TPSS gives HfSnGeSiO₈ (Pmmm) (remark: doubtful: it includes the strain energy of another functional's geometry) an E_mix (ref. HfGe₂SiO₈ and HfSn₂SiO₈, both Pmmm) of 40.99 meV atom⁻¹.